Simulation summary

Compound	Space group	System	Functional	Remark	Surface energy per unit area [J/m2]
B2HfMgO6	R-3	(10-14) facet	DFT (r2SCAN)	-	1.05
CaIn2Ni2	C2/m	(100) facet, spin polarization neglected	DFT (r2SCAN)	-	0.86
Al2Be3C3	Cm	(11-1) facet	DFT (r2SCAN)	may be polar	1.78
N4Pa3Y	P4/nmm	(001) facet	DFT (r2SCAN)	-	1.26
BGa3Nb2Zr3	P63/mcm	(21-30) facet	DFT (r2SCAN)	-	1.97
RhRu3	P21/m	(110) facet	DFT (r2SCAN)	-	3.01
Ba6Cu6La3O25Ta3	Pmm2	(001) facet	DFT (r2SCAN)	-	1.01
Cu3Ti2Nb2O12	Pn-3	(110) surface	r²SCAN+U	may be polar	1.27